## PdAu2Bi3 (space group P6322)
DFT (r2SCAN) results
net magnetization: 0.0 Bohr magnetons per atom

## Cr2 Ge1 Ru1 (space group F-43m)
DFT (r2SCAN) results
net magnetization: 0.0 Bohr magnetons per atom